Computed values

LAK on r²SCAN geometries run on InGaZnO4 (amorphous), Ga atom (bonded to 5 O; 3.68 Å from the defect) at an O vacancy (charge +2; the missing O was bonded to 2 In and 1 Zn; nearest metals Zn at 2.1 Å, In at 2.2 Å, In at 2.4 Å, Ga at 3.1 Å and Ga at 3.4 Å) (remark: such values missed their lab check; a learned potential made the glass) finished: quadrupole coupling C_Q of ⁷¹Ga = 15.8 MHz